| compound | symmetry | theory | formation energy [eV/atom] |
|---|---|---|---|
| CuAu2PdIn | P3m1, trigonal | SevenNet-0 (machine-learned potential) | -0.10 |
| SrNiSn3 | I4mm, tetragonal | DFT (r2SCAN) | -0.44 |
| CdZnGeSe4 | I-4 | DFT (r2SCAN) | -0.57 |
| RbBiS2 | R3m, rhombohedral | DFT (PBEsol) | -0.79 |